Calculated properties

Formula & System & Method & Remark & Result \\
\hline
the reaction HCHO* → HCO* + H* on Mo(110) precovered with 2.3 acac per nm² & 1.75 nm² cell, acac: acetylacetonate & harmonic transition-state theory on RPBE//rev-vdW-DF2 & the layer rearranges into a higher form than its reference, and a lower one may exist; the layer has a lower arrangement that the search missed & log10 of the backward rate constant in s⁻¹ (300 °C, per site at unit coverages) 7.9 \\
surface reaction Rh(CH$_{2}$CHCH$_{2}$)(CO)$_{2}$_ads → Rh(CH$_{2}$CHCH)(CO)$_{2}$_ads + H_ads on single-crystal Rh(111) & - & harmonic transition-state theory on r²SCAN+rVV10//rev-vdW-DF2 & the same calculation in rev-vdW-DF2 missed its lab check on barriers; a ligand is bound by another atom than usual; the slab's lower magnetic state isn't used & log10 of the backward rate constant in s⁻¹ (300 °C, per site at unit coverages) 5.3 \\
reaction Ir(cod)(Cp)* + O* → Ir(cod)* + cyclo[CH(O)CHCHCHCH]* on Ir(211) & cod: 1,5-cyclooctadiene & harmonic transition-state theory on r²SCAN+rVV10//rev-vdW-DF2 & the same calculation in rev-vdW-DF2 missed its lab check on barriers; the saddle is only one stage's, and another may be higher; the barrier may be far too high, as the path may not begin at the reactant's lowest pose; DFT didn't follow the whole path & log10 of the backward rate constant in s⁻¹ (300 °C, per site at unit coverages) -22.4 \\
the reaction SiCl3N(C(CH3)(NCH3))(CH3)* → SiCl2N(C(CH3)(NCH3))(CH3)* + Cl* on Ni/Si-terminated NiSi(010) (axes b < a < c) & - & harmonic transition-state theory on optB88-vdW//rev-vdW-DF2 & the same calculation in rev-vdW-DF2 missed its lab check on barriers; the saddle is mainly another motion than the bond's breaking & log10 of the backward rate constant in s⁻¹ (300 °C, per site at unit coverages) -2.4; log10 of the reaction probability per collision from the gas (300 °C) 0.0 \\
reaction Ru(EtCp)2* + O* → Ru(cyclo[C(CH2CH2)CHCHCHCH])(EtCp)* + OH* on Ru(10-11) & - & harmonic transition-state theory on r²SCAN+rVV10//rev-vdW-DF2 & the same calculation in rev-vdW-DF2 missed its lab check on barriers; an adsorbate's ring lies on the surface, and has nearly left its metal & log10 of the backward rate constant in s⁻¹ (300 °C, per site at unit coverages) -19.2 \\
reaction Al(CH3)2(Cp)* → Al(CH3)2* + (Cp)* on Al-terminated NiAl(100) & - & harmonic transition-state theory on rev-vdW-DF2 & this method missed its lab check on barriers; no saddle was found on the path & log10 of the backward rate constant in s⁻¹ (300 °C, per site at unit coverages) 6.8; log10 of the reaction probability per collision from the gas (300 °C) 0.0 \\